{"formula": "Ni₂NbBO₆", "sg": "Pnma", "xc": "r2SCAN+U", "B–O nearest-neighbor distance [Å]": 1.43, "Nb–O nearest-neighbor distance [Å]": 1.83, "Ni–O nearest-neighbor distance [Å]": 2.02}